With hybrid DFT (HSE06), we obtain for a neutral N interstitial in ScGaAl2N4 (Pm) (32-atom cell) (remark: doubtful) a calculated width of the largest electronic gap close to EF of 1.924 eV.
With r2SCAN0, we obtain for the neutral V(Si) defect (site 1 of 2) in orthorhombic GeSi3O8 (No. 65) (supercell of 24 atoms) a calculated width of the largest electronic gap close to EF of 3.457 eV, a calculated energy separation between the highest filled and lowest empty states of 1.891 eV, a total magnetic moment per cell of 4 μB and a largest local spin magnetic moment μ_spin of 0.704 μB.
With DFT (r2SCAN), we obtain for trigonal ZrHfS3Se (No. 156) a calculated width of the largest electronic gap close to EF of 0.734 eV and a calculated energy separation between the highest filled and lowest empty states of 0.734 eV.
Calculations on a neutral O vacancy (site 2 of 6) in TaNb2BiO10 (Amm2) (28-atom cell) with PBE0@PBE yield a calculated width of the largest electronic gap close to EF of 3.626 eV and a calculated energy separation between the highest filled and lowest empty states of 3.626 eV.
Calculations on Sb substituting for Si (site 2 of 2) in HfSiC2 (P3m1) (1 in 8) with DFT (PBE) yield a calculated width of the largest electronic gap close to EF of 0.844 eV and a calculated energy separation between the highest filled and lowest empty states of 0.000 eV.
With DFT (LDA), we obtain for the Ga(Ge) defect (next to 1 S and 2 Se) in monoclinic SnGe3SSe3 (No. 6) (substitution level 1/12) (remark: doubtful) a calculated width of the largest electronic gap close to EF of 0.419 eV.
Calculations on the Y(La) defect in orthorhombic LaTiNO2 (No. 24) (substitution level 1/6) with DFT (r2SCAN) yield a calculated width of the largest electronic gap close to EF of 1.821 eV and a calculated energy separation between the highest filled and lowest empty states of 1.821 eV.
Experimentally, undoped LiInTe2 (chalcopyrite, I-42d) has a band gap of 1.46 eV. Calculations on the neutral V(Te) defect in chalcopyrite LiInTe2 (supercell of 32 atoms) with DFT (LDA) yield a calculated width of the largest electronic gap close to EF of 0.986 eV and a calculated energy separation between the highest filled and lowest empty states of 0.986 eV.
When Mg0.5Zn0.5O (alloy) is measured, the band gap is 4.5 eV (film). With DFT (PBEsol), we obtain for the neutral Mg(Zn) defect in rhombohedral MgZnO2 (No. 166) (supercell of 64 atoms) a calculated width of the largest electronic gap close to EF of 2.654 eV and a calculated energy separation between the highest filled and lowest empty states of 2.654 eV.
With HSE03, we obtain for the Cd(Ga) defect in trigonal In3GaSe3S (No. 156) (substitution level 1/4) a calculated width of the largest electronic gap close to EF of 0.651 eV and a calculated energy separation between the highest filled and lowest empty states of 0.000 eV.
Calculations on the In(Ge) defect in tetragonal GeSiO4 (No. 109) (substitution level 1/6) with PBE+D3 yield a calculated width of the largest electronic gap close to EF of 2.782 eV and a calculated energy separation between the highest filled and lowest empty states of 0.000 eV.
Calculations on monoclinic Sc3AlInN5 (No. 8) with HSEsol yield a calculated width of the largest electronic gap close to EF of 2.300 eV and a calculated energy separation between the highest filled and lowest empty states of 2.300 eV.
As measured, Si0.8Ge0.2 (alloy, amorphous) has an optical gap of 1.62 eV (film, hydrogenated (a-Si1-xGex:H), glow discharge). Calculations on monoclinic GeSi4 (No. 12) with DFT (PBEsol) yield a calculated width of the largest electronic gap close to EF of 0.439 eV and a calculated energy separation between the highest filled and lowest empty states of 0.439 eV.
Calculations on hexagonal RbNiCl3 (No. 194) with DFT (r2SCAN) (remark: not the ground state) yield a calculated width of the largest electronic gap close to EF of 2.165 eV and a calculated energy separation between the highest filled and lowest empty states of 2.165 eV.
Calculations on Nb substituting for Ta (site 2 of 2) in LaYTa2O8 (C2) (1 in 8) with DFT (PBEsol) yield a calculated width of the largest electronic gap close to EF of 3.828 eV and a calculated energy separation between the highest filled and lowest empty states of 3.828 eV.
With DFT (r2SCAN), we obtain for tetragonal PbTiO3 (P4mm) a calculated width of the largest electronic gap close to EF of 2.122 eV and a calculated energy separation between the highest filled and lowest empty states of 2.122 eV.